[DFT (PBEsol)] CdZnSe2 (P3m1), (11-20) surface, 8.3 Å film: mean NN distance = 2.453 angstrom, film thickness t from the outermost nuclear positions = 6.907 angstrom, separation of the closest pair of atoms = 2.373 angstrom
[DFT (PBE)] Fe2CoCu (Pmmm), (110) surface, 8.3 Å film: magnetization M = 1.74 Bohr magnetons per atom